DFT results

According to r2SCAN, the Be3RuCo2(100) surface (space group C2/m, no. 12) has a surface energy of 2.6 J/m2. At the r2SCAN level, NiFeSbAs (space group P21/m, no. 11) shows a shear modulus of 56 GPa and a Young's modulus of 141 GPa.